First-principles data

formula; space group; theory; density of states within about 0.2 eV of the Fermi level [states/eV per atom]; shear modulus (Hill average) [GPa]; Young's modulus (Hill average) [GPa]; elastic constant C11 [GPa]; elastic constant C12 [GPa]; elastic constant C13 [GPa]
hexagonal Al2CIn; #194; r2SCAN meta-GGA; 0.117; 62.41; 157.2; 266.7; 74.10; 15.65